formula, symmetry, case, theory, remark, extrinsic diffusion activation energy (fixed vacancy concentration) [eV]
Ru1 Ti1, "Pm-3m, No. 221", "Al diffusing by the vacancy mechanism, on the Ti sublattice, in a pair with one Ti vacancy", DFT (r2SCAN), this method missed its lab check; an upper bound, 2.86
Ti2AlN, P63/mmc, "Mo migration by the vacancy mechanism, on Al's site, paired with a vacancy of Al", optB86b-vdW on r²SCAN geometries, the same calculation in r2SCAN missed its lab check, 0.85